Computed values

Crystal & Symmetry & System & Method & Remark & Result \\
\hline
dolomite-type MgSn(BO₃)₂ & - & (01-12) surface plane, terminated by a half layer of O over a half layer of B₂O₂, a half layer of O and MgSn, from the bulk band edges & HSE06 & - & valence band maximum below the vacuum level 9.5 eV \\
Be₄Te₃Se & P-4m2, tetragonal & Be self-interstitial (Beᵢ), at the defect's most favorable μ limit & r2SCAN with HSE06 band edges & further charges may be stable & formation energy with the Fermi level at midgap 3.52 eV \\
BaSrCu₂S₂F₂ & P4mm, tetragonal & (1 0 0) surface plane, terminated by BaCuSF over SrCuSF, from the bulk band edges & r2SCAN & - & valence band maximum below the vacuum level 2.9 eV \\
ZnTe & F-43m & vacancy of Te next to a vacancy of Te & r2SCAN & v_Te–v_Te can rearrange into a lower defect; v_Te can rearrange into a lower defect & association energy for Vac_Te²⁺ + Vac_Te²⁺ ⇌ (Vac_Te-Vac_Te)⁴⁺ (energy released on pairing) -1.22 eV; association energy for Vac_Te⁰ + Vac_Te²⁺ ⇌ (Vac_Te-Vac_Te)²⁺ (energy released on pairing) 0.57 eV; association energy for Vac_Te⁰ + Vac_Te⁰ ⇌ (Vac_Te-Vac_Te)⁰ (energy released on pairing) 0.56 eV \\
BaMg₂F₆ & P4/mmm, tetragonal & (1 0 0) surface plane, terminated by BaF₂ over Mg₂F₄, from the bulk band edges & r2SCAN & - & valence band maximum below the vacuum level 7.3 eV \\
Sr₃CaO₄ & Cmmm, orthorhombic & - & r2SCAN with HSE06 band edges & only lower bounds & p-type Fermi-level pinning energy relative to the valence band maximum 0.19 eV; n-type Fermi-level limit below the conduction band edge 0.02 eV \\
GeOSe & C2, monoclinic & - & HSE06 & - & computed band gap of the monolayer 3.60 eV \\
InGaBr₄ & P2/c, monoclinic & (0 1 0) surface plane, terminated by In over 2 Br and 4 Br, from the bulk band edges & r2SCAN+rVV10 & - & conduction band minimum below the vacuum level 2.9 eV \\